[r2SCAN+rVV10] Zn3SbTe2 (space group P3m1), (01-14) surface: surface energy = 0.50 J/m²
[DFT (r2SCAN)] BeMgSiO4 (space group Pnma, #62): static dielectric constant = 8.2